- OH-terminated α-cristobalite SiO2(101) bearing 4.9 single Si–OH groups per square nanometer, F atom (in a molecule with no bond to the surface; bonded to Br) of intact adsorbed BrF3, at a coverage of 0.61/nm²: r²SCAN ΔSCF on r²SCAN+rVV10 geometries (remark: its lab check passed, but had no case like this; less sure, as electrons probably drifted into a level that the hole pulls down) BE(F 1s) relative to E_vac of the surface prior to adsorption (single-line experimental calibration) 692.17 eV